Relaxed structures from a DFT study of these cases:
- the reaction Cu(PEt3)* + PEt3(g) → Cu(PEt3)2* at a top Cu atom (originally bonded to 3 Cl) on CuCl(110)
- the reaction Cu(PEt3)2* + Cl* → Cu vacancy + CuCl(PEt3)2(g) at a top Cu atom (originally bonded to 3 Cl) on CuCl(110)
- the reaction Cu* + Cl* → Cu vacancy + CuCl(g) at a top Cu atom (originally bonded to 3 Cl) on CuCl(110)
- the reaction Cu* + Cl* + 2 PEt3(g) → Cu vacancy + CuCl(PEt3)2(g) at a top Cu atom (originally bonded to 3 Cl) on CuCl(110)
- the etch reaction CuCl(s) + 2 PEt3(g) → CuCl(PEt3)2(g) of bulk CuCl (F-43m)
- a top Cu atom (originally bonded to 3 Cl) carrying 1 PEt3 on CuCl(110)
- a top Cu atom (originally bonded to 3 Cl) carrying 2 PEt3 on CuCl(110)

They can include metastable forms and reference structures, such as a clean host or a free molecule. Learned potentials proposed many of the starting structures, and made any amorphous part.

A slab (C12Cl40Cu40H30P2), relaxed in r2SCAN+rVV10 with the first 32 atoms held:
124
Lattice="13.0353 0 0 -4.3451 12.2898 0 0 0 27.5" pbc="T T F"
Cl 12.092 0.632 6
Cl 7.573 3.756 6.148
Cl -0.889 9.803 6.06
Cl 0.627 3.82 6.333
Cl 3.107 6.953 6.313
Cl 5.099 0.715 6.448
Cl 9.608 7.147 6.45
Cl 5.309 10.296 6.463
Cu 8.016 5.711 7.099
Cu 1.366 5.764 7.077
Cu 10.294 0.225 7.222
Cu 11.758 2.483 7.181
Cu 5.871 2.699 7.224
Cu 3.611 8.974 7.188
Cu -2.691 9.455 7.328
Cu -1.094 11.67 7.266
Cu 2.145 3.43 7.918
Cu 6.045 8.844 7.964
Cu 6.531 0.424 8.143
Cu -1.965 7.074 8.071
Cl 1.945 0.923 8.221
Cl 4.275 4.064 8.2
Cu 4.342 6.754 8.201
Cu 12.612 0.35 8.257
Cu 8.169 3.28 8.26
Cl 10.572 4.003 8.264
Cu -0.366 9.421 8.283
Cl 8.449 10.142 8.255
Cl 1.986 10.181 8.281
Cl 8.697 0.835 8.622
Cl 6.624 6.789 8.587
Cl 0.17 7.002 8.607
Cu 11.828 2.793 9.703
Cu 3.305 9.018 9.707
Cu 5.498 2.943 9.769
Cu -3.184 9.321 9.836
Cu -1.23 12.225 9.88
Cl 0.966 3.747 10.047
Cl 5.422 9.929 10.118
Cl 5.34 0.676 10.209
Cl 9.869 6.972 10.192
Cl 3.249 6.831 10.27
Cl 11.872 0.632 10.388
Cl 7.619 3.745 10.393
Cl -1.045 9.975 10.4
Cu 1.077 5.959 10.661
Cu 5.3 12.142 10.694
Cu 7.944 5.964 10.872
Cl 4.436 3.67 11.839
Cl 10.974 3.886 11.841
Cl 2.276 9.875 11.947
Cl 8.654 9.965 11.939
Cl 2.235 0.775 11.988
Cu 2.213 3.712 12.018
Cu 6.319 9.398 12.121
Cl 6.384 6.982 12.192
Cl 8.424 0.765 12.334
Cu 4.011 5.757 12.341
Cu 10.454 6.233 12.297
Cl -0.166 7.081 12.25
Cu 1.78 12.088 12.26
Cu 0.152 0.253 12.458
Cu 0.096 9.575 12.515
Cu 8.901 3.941 12.568
Cu -0.809 2.557 13.219
Cu 1.581 5.896 13.158
Cu 9.56 8.47 13.231
Cu 4.016 9.273 13.221
Cu 5.389 11.502 13.206
Cu 8.15 6.228 13.421
Cu -0.567 11.914 13.452
Cl 5.343 1.083 13.939
Cl 0.904 3.838 13.893
Cl 11.63 0.587 14.008
Cl 3.318 7.086 13.984
Cl -1.441 10.009 14.089
Cl 7.503 4.142 14.203
Cl 5.862 9.681 14.411
Cl 10.069 6.823 14.539
H 1.748 9.486 14.852
H 3.345 3.209 15.035
H 3.449 11.614 15.061
H 1.33 1.24 15.172
H 0.849 7.445 15.835
C 1.864 9.344 15.934
Cu 4.57 0.101 15.979
H 7.235 1.521 16.126
C 3.509 3.236 16.116
H 2.874 8.952 16.097
H 8.964 1.213 16.18
H 4.59 3.362 16.238
C 3.423 11.705 16.155
C 1.367 1.224 16.266
H 3.002 5.325 16.256
C 0.818 8.356 16.439
H -0.19 8.766 16.366
H -2.809 11.357 16.443
H 8.569 11.958 16.422
H 4.212 11.051 16.543
C 7.998 0.868 16.553
H 0.725 2.04 16.614
P 3.107 1.551 16.721
H 1.67 4.259 16.683
P 1.794 11.026 16.651
C 2.75 4.39 16.76
C -3.46 12.163 16.788
H 1.008 8.071 17.475
H 7.996 0.998 17.638
H 3.006 4.503 17.816
H -3.486 12.135 17.879
C 3.068 1.737 18.547
C 1.98 10.762 18.463
H 2.665 9.92 18.614
H 5.194 1.391 18.796
H 2.312 2.483 18.814
H 4.755 3.095 18.765
H 0.146 9.652 18.862
H 2.485 11.651 18.851
H 2.732 0.782 18.958
H -0.009 11.393 19.034
C 4.435 2.111 19.111
C 0.662 10.549 19.201
H 4.417 2.13 20.202
H 0.832 10.455 20.276

A slab (C12Cl40Cu40H30P2), relaxed in r2SCAN+rVV10 with the first 32 atoms held:
124
Lattice="13.0353 0 0 -4.3451 12.2898 0 0 0 27.5" pbc="T T F"
Cl 12.092 0.632 6
Cl 7.573 3.756 6.148
Cl -0.889 9.803 6.06
Cl 0.627 3.82 6.333
Cl 3.107 6.953 6.313
Cl 5.099 0.715 6.448
Cl 9.608 7.147 6.45
Cl 5.309 10.296 6.463
Cu 8.016 5.711 7.099
Cu 1.366 5.764 7.077
Cu 10.294 0.225 7.222
Cu 11.758 2.483 7.181
Cu 5.871 2.699 7.224
Cu 3.611 8.974 7.188
Cu -2.691 9.455 7.328
Cu -1.094 11.67 7.266
Cu 2.145 3.43 7.918
Cu 6.045 8.844 7.964
Cu 6.531 0.424 8.143
Cu -1.965 7.074 8.071
Cl 1.945 0.923 8.221
Cl 4.275 4.064 8.2
Cu 4.342 6.754 8.201
Cu 12.612 0.35 8.257
Cu 8.169 3.28 8.26
Cl 10.572 4.003 8.264
Cu -0.366 9.421 8.283
Cl 8.449 10.142 8.255
Cl 1.986 10.181 8.281
Cl 8.697 0.835 8.622
Cl 6.624 6.789 8.587
Cl 0.17 7.002 8.607
Cu 11.851 2.814 9.706
Cu 3.285 9.03 9.727
Cu 5.399 2.932 9.805
Cu -3.172 9.305 9.83
Cu -1.198 12.221 9.861
Cl 0.989 3.741 10.056
Cl 5.428 9.917 10.114
Cl 9.848 6.949 10.173
Cl 5.369 0.689 10.254
Cl 3.242 6.84 10.271
Cl 11.864 0.635 10.375
Cl 7.561 3.759 10.366
Cl -1.041 9.983 10.394
Cu 1.069 5.947 10.669
Cu 5.284 12.122 10.687
Cu 7.888 5.997 10.807
Cl 2.238 0.828 11.945
Cl 4.415 3.693 11.925
Cl 11.009 3.857 11.861
Cl 8.671 9.918 11.924
Cl 2.292 10.026 11.923
Cu 2.174 3.622 12.08
Cu 6.315 9.355 12.105
Cl 6.362 6.936 12.223
Cl -0.208 7.095 12.202
Cu 0.182 0.113 12.348
Cl 8.47 0.815 12.336
Cu 10.502 6.246 12.264
Cu 6.103 0.029 12.39
Cu 8.872 3.906 12.395
Cu 3.81 5.751 12.388
Cu 0.181 9.71 12.551
Cu -0.842 2.428 13.192
Cu 1.402 5.796 13.184
Cu 3.975 9.334 13.203
Cu 5.457 11.498 13.166
Cu 8.189 6.221 13.332
Cu 9.766 8.545 13.256
Cu -0.629 12.013 13.346
Cl 0.84 3.745 13.938
Cl 3.079 7.184 13.927
Cl 11.746 0.433 14
Cl 7.493 4.021 14.087
Cl -1.417 10.004 14.052
Cl 5.33 0.97 14.274
Cl 5.841 9.606 14.369
Cl 10.023 6.755 14.511
H 3.972 12.143 14.916
H 3.366 3.889 15.068
H 5.305 5.901 15.127
H 9.821 2.146 15.232
H 3.063 10.059 15.796
Cu 6.487 2.624 15.903
C 3.986 11.997 16.003
H 1.789 2.38 16.228
C 3.346 3.877 16.162
C 5.488 5.844 16.205
H 1.92 11.34 16.206
C 9.744 2.151 16.324
H 6.57 5.96 16.326
H 4.988 11.646 16.267
H 3.416 1.716 16.374
C 2.93 10.969 16.39
H 10.857 3.992 16.526
H 9.111 4.222 16.457
H 2.727 4.722 16.481
H 4.974 7.915 16.504
P 8.118 1.389 16.695
H 10.54 1.498 16.698
C 2.774 2.552 16.661
P 5.079 4.117 16.68
C 9.9 3.575 16.846
H 3.653 6.818 16.867
C 4.734 6.945 16.942
H 3.014 10.681 17.439
H 2.668 2.544 17.748
H 9.871 3.616 17.938
H 5.001 6.982 17.999
C 8.189 1.115 18.516
C 4.985 4.199 18.514
H 8.912 0.313 18.705
H 7.106 3.86 18.813
H 4.214 4.921 18.797
H 2.063 12.171 18.771
H 6.126 1.604 18.947
H 4.645 3.221 18.86
H 6.649 5.556 18.868
H 8.608 2.024 18.955
C 6.328 4.551 19.145
C 6.839 0.805 19.156
H 6.935 0.707 20.239
H 6.275 4.505 20.234

A slab (C12Cl40Cu40H30P2), relaxed in r2SCAN+rVV10 with the first 32 atoms held:
124
Lattice="13.0353 0 0 -4.3451 12.2898 0 0 0 27.5" pbc="T T F"
Cl 12.092 0.632 6
Cl 7.573 3.756 6.148
Cl -0.889 9.803 6.06
Cl 0.627 3.82 6.333
Cl 3.107 6.953 6.313
Cl 5.099 0.715 6.448
Cl 9.608 7.147 6.45
Cl 5.309 10.296 6.463
Cu 8.016 5.711 7.099
Cu 1.366 5.764 7.077
Cu 10.294 0.225 7.222
Cu 11.758 2.483 7.181
Cu 5.871 2.699 7.224
Cu 3.611 8.974 7.188
Cu -2.691 9.455 7.328
Cu -1.094 11.67 7.266
Cu 2.145 3.43 7.918
Cu 6.045 8.844 7.964
Cu 6.531 0.424 8.143
Cu -1.965 7.074 8.071
Cl 1.945 0.923 8.221
Cl 4.275 4.064 8.2
Cu 4.342 6.754 8.201
Cu 12.612 0.35 8.257
Cu 8.169 3.28 8.26
Cl 10.572 4.003 8.264
Cu -0.366 9.421 8.283
Cl 8.449 10.142 8.255
Cl 1.986 10.181 8.281
Cl 8.697 0.835 8.622
Cl 6.624 6.789 8.587
Cl 0.17 7.002 8.607
Cu 11.803 2.775 9.703
Cu 5.486 2.93 9.762
Cu 3.247 9.117 9.811
Cu -3.173 9.322 9.825
Cu 3.162 0.012 9.894
Cl 0.956 3.718 10.047
Cl 5.43 9.931 10.107
Cl 5.374 0.68 10.225
Cl 9.847 6.968 10.169
Cl 3.28 6.885 10.269
Cl 11.89 0.619 10.393
Cl 7.606 3.761 10.385
Cl -1.053 9.999 10.409
Cu 1.209 5.921 10.62
Cu 5.296 12.124 10.698
Cu 7.913 5.979 10.868
Cl 4.455 3.693 11.835
Cl 10.925 3.824 11.843
Cl 8.665 9.968 11.938
Cl 2.255 0.798 11.99
Cu 2.234 3.689 12
Cl 2.19 9.907 11.965
Cu 6.313 9.429 12.124
Cl -0.211 6.903 12.209
Cl 6.387 7.002 12.209
Cl 8.489 0.851 12.324
Cu 10.391 6.157 12.257
Cu 1.873 12.107 12.305
Cu 0.171 0.242 12.447
Cu 4.035 5.775 12.354
Cu -0.762 9.055 12.523
Cu 8.831 3.88 12.554
Cu -0.823 2.537 13.216
Cu 1.632 5.856 13.173
Cu 9.61 8.439 13.159
Cu 3.973 9.42 13.162
Cu 5.43 11.564 13.207
Cu 8.132 6.196 13.426
Cu -0.56 12.023 13.513
Cl 5.408 1.135 13.923
Cl 0.904 3.813 13.869
Cl 11.685 0.562 14.042
Cl 3.297 7.133 13.951
Cl 7.492 4.138 14.24
Cl -1.476 10.185 14.255
Cl 5.803 9.692 14.392
Cl 10.066 6.81 14.508
H 1.769 9.566 14.847
H 3.369 3.258 15.001
H 3.5 11.695 15.06
H 1.369 1.245 15.21
H 0.901 7.519 15.852
C 1.908 9.422 15.924
Cu 4.618 0.173 15.984
H 7.282 1.598 16.135
C 3.551 3.306 16.079
H 2.922 9.033 16.066
H 9.012 1.295 16.181
H 4.633 3.437 16.18
H 3.044 5.396 16.195
C 3.475 11.783 16.154
C 1.415 1.297 16.303
H -0.135 8.836 16.4
C 0.876 8.431 16.453
H 4.264 11.128 16.539
H 8.61 12.047 16.54
C 8.048 0.945 16.556
H 0.786 2.14 16.605
H -2.77 11.447 16.644
P 3.163 1.631 16.721
H 1.717 4.336 16.653
C 2.799 4.469 16.716
P 1.847 11.101 16.651
C -3.427 12.278 16.913
H 1.087 8.15 17.486
H 8.05 1.071 17.642
H 3.067 4.597 17.766
H 0.867 0.043 18.002
C 3.156 1.848 18.544
C 2.039 10.836 18.462
H 2.721 9.992 18.612
H 4.847 3.209 18.704
H 5.286 1.507 18.767
H 2.402 2.595 18.813
H 2.548 11.723 18.848
H 0.203 9.732 18.87
H 2.832 0.899 18.977
H 0.054 11.474 19.04
C 4.531 2.234 19.078
C 0.723 10.628 19.207
H 4.531 2.278 20.168
H 0.896 10.535 20.281

A slab (C12Cl40Cu40H30P2), relaxed in r2SCAN+rVV10 with the first 32 atoms held:
124
Lattice="13.0353 0 0 -4.3451 12.2898 0 0 0 27.5" pbc="T T F"
Cl 12.092 0.632 6
Cl 7.573 3.756 6.148
Cl -0.889 9.803 6.06
Cl 0.627 3.82 6.333
Cl 3.107 6.953 6.313
Cl 5.099 0.715 6.448
Cl 9.608 7.147 6.45
Cl 5.309 10.296 6.463
Cu 8.016 5.711 7.099
Cu 1.366 5.764 7.077
Cu 10.294 0.225 7.222
Cu 11.758 2.483 7.181
Cu 5.871 2.699 7.224
Cu 3.611 8.974 7.188
Cu -2.691 9.455 7.328
Cu -1.094 11.67 7.266
Cu 2.145 3.43 7.918
Cu 6.045 8.844 7.964
Cu 6.531 0.424 8.143
Cu -1.965 7.074 8.071
Cl 1.945 0.923 8.221
Cl 4.275 4.064 8.2
Cu 4.342 6.754 8.201
Cu 12.612 0.35 8.257
Cu 8.169 3.28 8.26
Cl 10.572 4.003 8.264
Cu -0.366 9.421 8.283
Cl 8.449 10.142 8.255
Cl 1.986 10.181 8.281
Cl 8.697 0.835 8.622
Cl 6.624 6.789 8.587
Cl 0.17 7.002 8.607
Cu 11.783 2.761 9.713
Cu 5.449 2.978 9.805
Cu 3.248 9.001 9.751
Cu -3.239 9.319 9.869
Cu -1.253 12.154 9.854
Cl 0.974 3.685 10.048
Cl 5.409 9.927 10.116
Cl 5.327 0.715 10.207
Cl 9.835 6.949 10.159
Cl 3.298 6.799 10.282
Cl 11.867 0.598 10.385
Cl 7.582 3.841 10.361
Cl -1.086 9.93 10.384
Cu 1.174 5.889 10.642
Cu 5.231 12.12 10.693
Cu 7.811 6.107 10.805
Cl 2.17 9.948 11.794
Cl 4.477 3.662 11.947
Cl 11.024 3.782 11.918
Cl 2.255 0.692 11.977
Cu 2.226 3.634 11.968
Cl 8.615 9.861 12.016
Cl 8.41 0.969 12.25
Cu 10.552 6.164 12.176
Cl -0.165 6.981 12.169
Cu 6.215 9.489 12.183
Cu 5.994 0.287 12.293
Cl 6.379 7.058 12.296
Cu 0.169 0.083 12.392
Cu 8.86 3.951 12.395
Cu 3.889 5.72 12.442
Cu 0.105 9.5 12.522
Cu -0.632 2.45 13.24
Cu 1.459 5.741 13.195
Cu 3.788 9.407 13.154
Cu 5.249 11.647 13.174
Cu 8.283 6.339 13.298
Cu 9.815 8.427 13.251
Cu -0.59 11.902 13.287
Cl 3.097 7.164 13.931
Cl 11.681 0.486 13.972
Cl 1.096 3.658 13.986
Cl -1.465 9.833 14.046
Cl 7.46 4.218 14.078
Cl 5.541 0.244 14.431
Cl 5.54 9.819 14.404
Cl 10.227 6.557 14.476
H 9.182 1.84 14.988
H 5.662 6.95 15.239
H 11.458 3.356 15.321
H 7.938 8.514 15.297
C 8.901 1.803 16.046
H 7.812 1.911 16.051
H 5.488 4.606 16.13
Cu 8.528 5.125 16.081
H 4.511 11.944 16.122
H 3.94 5.446 16.19
C 5.64 6.766 16.317
C 11.386 3.275 16.414
C 7.905 8.514 16.393
H -3.492 9.916 16.467
H 10.396 0.329 16.643
C 4.952 5.434 16.598
C 9.315 0.478 16.673
H 11.798 2.297 16.682
H 0.168 4.399 16.726
H 7.1 9.202 16.672
P 9.596 3.331 16.787
H -1.296 5.38 16.817
H 5.091 7.603 16.764
H 10.033 8.26 16.806
P 7.383 6.822 16.876
C 9.237 8.992 16.96
C -0.867 4.408 17.07
H 8.983 0.399 17.71
H 4.877 5.229 17.668
H 9.162 9.197 18.029
H -0.859 4.315 18.157
C 9.513 3.021 18.594
H 7.555 2.074 18.664
C 7.22 6.916 18.708
H 10.067 2.105 18.824
H 7.509 3.825 18.807
H 6.473 6.166 18.982
H 6.79 7.892 18.957
C 8.073 2.933 19.091
H 10.04 3.841 19.087
H 8.949 5.709 19.187
H 9.256 7.433 19.297
C 8.51 6.662 19.482
H 8.037 2.84 20.178
H 8.317 6.631 20.556

A slab (C12Cl40Cu40H30P2), relaxed in r2SCAN+rVV10 with the first 32 atoms held:
124
Lattice="13.0353 0 0 -4.3451 12.2898 0 0 0 27.5" pbc="T T F"
Cl 12.092 0.632 6
Cl 7.573 3.756 6.148
Cl -0.889 9.803 6.06
Cl 0.627 3.82 6.333
Cl 3.107 6.953 6.313
Cl 5.099 0.715 6.448
Cl 9.608 7.147 6.45
Cl 5.309 10.296 6.463
Cu 8.016 5.711 7.099
Cu 1.366 5.764 7.077
Cu 10.294 0.225 7.222
Cu 11.758 2.483 7.181
Cu 5.871 2.699 7.224
Cu 3.611 8.974 7.188
Cu -2.691 9.455 7.328
Cu -1.094 11.67 7.266
Cu 2.145 3.43 7.918
Cu 6.045 8.844 7.964
Cu 6.531 0.424 8.143
Cu -1.965 7.074 8.071
Cl 1.945 0.923 8.221
Cl 4.275 4.064 8.2
Cu 4.342 6.754 8.201
Cu 12.612 0.35 8.257
Cu 8.169 3.28 8.26
Cl 10.572 4.003 8.264
Cu -0.366 9.421 8.283
Cl 8.449 10.142 8.255
Cl 1.986 10.181 8.281
Cl 8.697 0.835 8.622
Cl 6.624 6.789 8.587
Cl 0.17 7.002 8.607
Cu 11.854 2.867 9.743
Cu 3.331 9.056 9.707
Cu 5.336 2.897 9.805
Cu -3.191 9.301 9.844
Cu -1.211 12.209 9.86
Cl 1.004 3.762 10.056
Cl 5.355 0.671 10.219
Cl 9.825 6.952 10.179
Cl 5.478 9.868 10.179
Cl 3.247 6.861 10.269
Cl 11.846 0.664 10.36
Cl 7.53 3.756 10.354
Cl -1.044 9.97 10.399
Cu 1.073 5.964 10.691
Cu 5.304 12.09 10.668
Cu 7.913 5.962 10.909
Cl 2.207 0.828 11.911
Cl 4.437 3.766 11.892
Cl 10.96 3.892 11.855
Cl 2.32 9.961 11.922
Cl 8.693 9.977 11.94
Cu 2.202 3.695 12.071
Cl -0.188 7.106 12.232
Cu 6.386 9.347 12.197
Cl 8.453 0.78 12.305
Cu 8.725 3.465 12.268
Cu 10.382 6.236 12.273
Cu 0.132 0.2 12.354
Cu 3.872 5.837 12.371
Cl 6.445 6.886 12.37
Cu 1.713 12.124 12.363
Cu 0.161 9.628 12.501
Cu -0.819 2.553 13.182
Cu 1.462 5.855 13.207
Cu 4.016 9.337 13.238
Cu 5.485 11.555 13.186
Cu 9.923 8.724 13.281
Cu -0.686 11.945 13.289
Cu 8.061 5.659 13.413
Cl 5.199 1.151 13.943
Cl 11.729 0.569 14.016
Cl 0.915 3.784 13.95
Cl 3.159 7.194 13.987
Cl -1.311 9.987 14.152
Cl 8.118 3.612 14.41
Cl 9.846 6.82 14.389
Cl 5.848 9.719 14.432
H 3.018 11.178 14.914
H 5.506 5.672 15.007
H 3.426 3.915 15.14
H 9.568 0.313 15.632
Cu 6.511 2.266 15.736
H 1.506 11.222 15.775
C 2.589 11.178 15.926
C 5.772 5.606 16.068
H 6.864 5.662 16.107
H 2.678 9.031 16.132
H 3.376 1.655 16.241
C 3.512 3.821 16.227
H 1.825 2.481 16.39
H 5.419 7.705 16.396
P 5.304 3.905 16.582
C 9.267 0.417 16.679
P 7.439 0.496 16.661
C 2.873 2.515 16.689
H 3.001 4.685 16.664
C 2.986 9.919 16.687
H 9.591 2.561 16.751
H 4.054 6.7 16.849
H 4.065 9.852 16.831
C 5.144 6.752 16.851
H 11.003 1.598 17.189
H 5.252 11.8 17.196
C 9.917 1.661 17.276
H 2.509 9.874 17.668
H 2.915 2.408 17.776
H 5.484 6.767 17.888
H 4.904 0.835 18.084
H 0.831 11.395 18.217
H 9.673 1.775 18.335
C 6.98 0.306 18.432
H 7.537 3.545 18.431
C 5.41 3.978 18.416
C 5.483 0.075 18.613
H 7.165 5.254 18.602
H 5.067 3.013 18.794
H 4.717 4.736 18.793
H 7.287 1.225 18.938
C 6.837 4.252 18.883
H 3.216 11.779 18.872
H 5.204 0.107 19.667
H 6.92 4.168 19.968

A molecule (C12ClCuH30P2), relaxed in r2SCAN+rVV10:
46
C12ClCuH30P2
Cu 0.621 -0.18 -0.434
Cl 2.322 -0.813 -1.701
P 1.054 -0.97 1.553
C 0.102 -0.487 3.049
C -1.383 -0.807 2.917
C 0.96 -2.806 1.527
C 1.34 -3.536 2.81
C 2.792 -0.634 2.033
C 3.147 0.844 1.901
H 0.247 0.59 3.17
H 0.532 -0.967 3.934
H -1.947 -0.418 3.765
H -1.792 -0.369 2.004
H -1.555 -1.884 2.872
H -0.057 -3.065 1.22
H 1.606 -3.1 0.695
H 2.362 -3.308 3.115
H 1.274 -4.616 2.668
H 0.677 -3.275 3.637
H 2.978 -0.996 3.049
H 3.405 -1.222 1.345
H 3.026 1.166 0.865
H 2.517 1.473 2.533
H 4.185 1.021 2.19
P -0.841 0.943 -1.593
C -0.749 0.503 -3.37
C -1.108 -0.958 -3.619
C -2.631 0.812 -1.181
C -3.611 1.51 -2.118
C -0.533 2.755 -1.598
C 0.949 3.081 -1.764
H 0.293 0.674 -3.654
H -1.374 1.181 -3.96
H -0.987 -1.211 -4.673
H -0.451 -1.61 -3.041
H -2.142 -1.174 -3.343
H -2.855 -0.257 -1.115
H -2.724 1.197 -0.161
H -3.414 2.581 -2.183
H -4.636 1.385 -1.764
H -3.561 1.099 -3.127
H -1.126 3.223 -2.39
H -0.903 3.142 -0.644
H 1.538 2.637 -0.96
H 1.345 2.687 -2.701
H 1.112 4.16 -1.756

A molecule (C12ClCuH30P2), relaxed in r2SCAN+rVV10:
46
C12ClCuH30P2
Cu -0.352 -0.585 0.286
Cl -1.999 -1.909 0.953
P -0.823 1.369 1.148
C -0.766 1.252 2.981
C -1.171 2.465 3.811
C 0.116 2.898 0.7
C -0.586 4.248 0.837
C -2.576 1.765 0.786
C -2.853 1.761 -0.715
H 0.252 0.941 3.234
H -1.404 0.39 3.203
H -1.192 2.208 4.871
H -0.467 3.289 3.689
H -2.165 2.828 3.543
H 1.029 2.868 1.305
H 0.444 2.755 -0.332
H -0.944 4.429 1.849
H 0.098 5.058 0.576
H -1.443 4.316 0.167
H -2.862 2.717 1.24
H -3.149 0.971 1.271
H -2.641 0.774 -1.132
H -2.238 2.491 -1.245
H -3.898 1.996 -0.919
P 1.077 -1.678 -0.935
C 0.27 -3.09 -1.782
C -0.818 -2.634 -2.749
C 1.994 -0.806 -2.273
C 2.879 -1.656 -3.178
C 2.407 -2.487 0.041
C 1.865 -3.16 1.3
H -0.181 -3.686 -0.984
H 1.021 -3.71 -2.281
H -1.317 -3.491 -3.202
H -1.572 -2.051 -2.217
H -0.412 -2.021 -3.557
H 1.243 -0.27 -2.86
H 2.579 -0.033 -1.767
H 3.643 -2.188 -2.611
H 3.391 -1.03 -3.912
H 2.295 -2.395 -3.729
H 2.934 -3.209 -0.59
H 3.125 -1.705 0.306
H 1.349 -2.44 1.938
H 1.144 -3.942 1.058
H 2.674 -3.614 1.874
